DFT results

According to r2SCAN+rVV10, AgCo4Cu in Amm2 (remark: doubtful: it includes the strain energy of another functional's geometry) has a formation energy of 0.25 eV per atom.
At the HSE level, CaGe2O7Ti in C2 (+1% biaxial strain in the (001) plane) shows a computed smallest direct gap of 4.964 eV, an energy relative to the unstrained cell of 1.433 meV/atom and a mean in-plane stress, positive in tension of 1.972 GPa.
At the GGA-PBEsol level, Hg3I3Sb in Pm shows a volume of 37.7 Å³ per atom.
According to GGA-PBEsol, Al2N5Sc2Y in I4/mmm (remark: without LO-TO splitting) has a highest zone-center phonon of 751 cm⁻¹.
At the LDA level, Ag5Cr in Cmmm (spins up-up-down) shows a magnetic moment of 0.25 μB per atom.
According to PET-OMat-S (machine-learned potential), Al8AuGa4La2Pt in I4/mmm has an elastic constant C44 of 47.98 GPa, a Poisson's ratio (Hill average) of 0.311, a longitudinal speed of sound in a polycrystal of 4.663 km/s, a transverse speed of sound in a polycrystal of 2.440 km/s and an elastic Debye temperature of 301.6 K.
According to rev-vdW-DF2, Al2Ca2Se3Te2 in P-3m1 has a volume of 29.0 Å³ per atom.
According to r²SCAN, Ca2Ni11PdTa2 in I4/mmm has a density of states within about 0.4 eV of the Fermi level of 0.796 states/eV per atom.
At the GFN1-xTB (tight binding) level, AgCu7 in P-6m2 shows a volume of 14.6 Å³ per atom.
According to GGA-PBEsol, Cu3Sn in P63/mmc (-1.2% biaxial strain in the (11-20) plane) has a reflectance at 589 nm of 63.55 %, a refractive index at 589 nm of 2.814, an extinction coefficient at 589 nm of 4.041, a refractive index at 193 nm of 1.180 and an extinction coefficient at 193 nm of 2.165.
According to r2SCAN+rVV10, a nanosheet of Mo2S2SeTe (+2.4% biaxial strain in its plane) has a share of 589 nm light that the free film absorbs of 6.997 % and a share of 193 nm light that the free film absorbs of 11.96 %.
According to r²SCAN, Ge4HfPt4Zr2 in Immm (at 8 GPa) has a longest distance from Zr to its first shell of neighbours of 3.208 Å and a change in volume of -3.946 %.
According to HSE06+D3, C4H5BrN2O in P-1 (-3% biaxial strain in the (001) plane) has a lattice constant a of 5.954 Å, a lattice constant b of 6.831 Å, a lattice constant c of 7.864 Å, a density of 2.047 g/cm³, a mean distance to the nearest neighbour of 1.224 Å and a shortest distance from C to its first shell of neighbours of 1.087 Å.
According to HSE, davemaoite (CaO3Si) in Pm-3m (-1.5% uniaxial strain along [001]) has a computed smallest direct gap of 7.000 eV, a hole mass (harmonic mean over directions) of 0.864 m_e, an energy relative to the unstrained cell of 2.008 meV/atom and a uniaxial stress, positive in tension of -4.604 GPa.
According to MACE-MPA-0 (machine-learned potential), Fe3Ni4 in R3 has a shear modulus (Hill average) of 77.35 GPa, a Young's modulus (Hill average) of 202.3 GPa, an elastic constant C11 of 310.0 GPa, an elastic constant C12 of 118.9 GPa, an elastic constant C13 of 98.95 GPa and an elastic constant C33 of 326.5 GPa.
According to AM05, BaCu2S4Ti in I222 (at 3 GPa) has an electron effective mass of 0.61 electron masses.
At the r2SCANh level, Bi2HfO6Pb in R3 shows a computed band gap of 3.18 eV.
At the GGA-PBEsol level, Co6HfSc4Ta in I4/mmm shows a volume of 14.7 Å³ per atom.
According to GGA-PBEsol, HgPbTe4Zn2 in P3m1 (remark: without LO-TO splitting) has a highest zone-center phonon of 168 cm⁻¹.
At the GGA-PBEsol level, AuRh7 in Fm-3m shows a Poisson's ratio (Hill average) of 0.294, a longitudinal speed of sound in a polycrystal of 5.751 km/s, a transverse speed of sound in a polycrystal of 3.108 km/s and an elastic Debye temperature of 429.2 K.
According to GGA-PBEsol, β-O2Sb in C2/c (remark: without LO-TO splitting) has a highest zone-center phonon of 769 cm⁻¹.
According to r²SCAN, Hf2MgNi9 in P4/mmm (+1.6% biaxial strain in the (001) plane) has a lattice constant a of 3.727 Å, a lattice constant c of 10.73 Å, a density of 10.13 g/cm³, a mean distance to the nearest neighbour of 2.568 Å, a shortest distance from Ni to its first shell of neighbours of 2.544 Å and a longest distance from Ni to its first shell of neighbours of 2.636 Å.
At the GGA-PBEsol level, MgNTi3 in Pm-3m shows a density of states within about 0.2 eV of the Fermi level of 0.622 states/eV per atom, a shear modulus (Hill average) of 89.12 GPa, a Young's modulus (Hill average) of 223.3 GPa, an elastic constant C11 of 270.5 GPa, an elastic constant C12 of 90.47 GPa and an elastic constant C44 of 88.51 GPa.
According to r²SCAN, AlCa2NbO6 in Fm-3m has a shear modulus (Hill average) of 115.5 GPa, a Young's modulus (Hill average) of 288.5 GPa, an elastic constant C11 of 348.6 GPa, an elastic constant C12 of 113.4 GPa and an elastic constant C44 of 114.1 GPa.